DFT results

According to r²SCAN+rVV10, InSbTe₃ (R3̄m, No. 166) has a mean atomic volume of 32 Å³/atom.
At the DFT-r2SCAN level, Fe14CoGa (Cmmm) shows a mean atomic volume of 12 Å³/atom.
At the DFT-r2SCAN level, SrTbF₅ (P2₁/c, No. 14) shows a mean atomic volume of 14 Å³/atom.
At the DFT-r2SCAN level, Ca₄MgAl₂Si₃O₁₄ (P1, No. 1) shows a mean atomic volume of 13 Å³/atom.